Computed values

DFT-PBE run on Mo3 Sb2 [R-3m, No. 166] finished: volume per atom = 19.8 Å³/atom
DFT-PBEsol run on YSc4GaN6 [Cmmm] finished: volume per atom = 11.5 Å³/atom
PBE+D3(BJ) run on Pt1 Te4 V1 [C2/m, No. 12] finished: volume per atom = 24.5 Å³/atom
PET-OMat-S (machine-learned potential) run on C2 Ge4 Pb1 Si5 [Cm, No. 8] finished: volume per atom = 19.0 Å³/atom